DFT results

Within DFT (r2SCAN), orthorhombic Nb3Ca2Ge4 in Pnma is found to have a shear modulus of 63 GPa and a Young's modulus of 159 GPa.
Al2Te2Se in Cc was studied in r2SCAN+rVV10, where its shear modulus equals 20 GPa and its Young's modulus equals 48 GPa.
monoclinic ReI3 (rhenium triiodide) in C2/m was studied in r2SCAN+rVV10, where its shear modulus equals 6 GPa and its Young's modulus equals 15 GPa.
Within DFT (r2SCAN), rhombohedral Ba3Si2Po6 in R-3c is found to have a shear modulus of 10 GPa and a Young's modulus of 26 GPa.
trigonal Ti2KO3 in P-3m1 was studied in DFT (PBEsol), where its shear modulus equals 76 GPa and its Young's modulus equals 196 GPa.
Within r2SCAN+rVV10, cubic Rh4Sc3YTe4 in P-43m is found to have a shear modulus of 53 GPa and a Young's modulus of 138 GPa.
Within DFT (r2SCAN), tetragonal Ir8Rh in I4/mmm is found to have a shear modulus of 232 GPa and a Young's modulus of 576 GPa.
Within r2SCAN+rVV10, tetragonal La2RbO2 in I4/mmm is found to have a shear modulus of 10 GPa and a Young's modulus of 27 GPa.
Within DFT (r2SCAN), cubic AlPt7 in Fm-3m is found to have a shear modulus of 68 GPa and a Young's modulus of 187 GPa.
Within r2SCAN+rVV10, trigonal In8SeS5Cl6 in P31m is found to have a shear modulus of 14 GPa and a Young's modulus of 35 GPa.
Within r2SCAN+rVV10, tetragonal ordered NaIn0.4Ga0.6O2 in I-4 is found to have a shear modulus of 22 GPa and a Young's modulus of 59 GPa.
CsSc2ThAsTe3 in P-3m1 was studied in DFT (r2SCAN), where its shear modulus equals 27 GPa and its Young's modulus equals 68 GPa.
trigonal V10Mg11O21 in P-3m1 was studied in DFT (r2SCAN), where its shear modulus equals 123 GPa and its Young's modulus equals 301 GPa.
Within DFT (r2SCAN), hexagonal AgTmSi in P-62m is found to have a shear modulus of 64 GPa and a Young's modulus of 158 GPa.
Within DFT (r2SCAN), trigonal BeMoO4 (beryllium molybdate) in P3_121 is found to have a shear modulus of 21 GPa and a Young's modulus of 43 GPa.
orthorhombic EuB2O4 (europium(II) metaborate) in Pccn was studied in DFT (r2SCAN), where its shear modulus equals 45 GPa and its Young's modulus equals 118 GPa.